With r2SCAN, we obtain for magnesium scandium sulfide thiospinel a Fröhlich polaron constant α of conduction electrons of 1.36, a polaron binding energy for electrons of 65 meV, a polaron effective mass m*$_p$ (electron) of 0.78 m₀, a hole Fröhlich coupling constant of 1.70, an E$_b$ (hole polaron) of 82 meV and a hole effective mass including the polaron correction of 1.5 m₀.
With r2SCAN, we obtain for Cu$_2$MgO$_4$ (space group I4$_1$/a, no. 88) a Fröhlich polaron constant α of conduction electrons of 1.28, a polaron binding energy for electrons of 50 meV, a polaron effective mass m*$_p$ (electron) of 2.6 m₀, a hole Fröhlich coupling constant of 1.62, an E$_b$ (hole polaron) of 67 meV and a hole effective mass including the polaron correction of 4.6 m₀.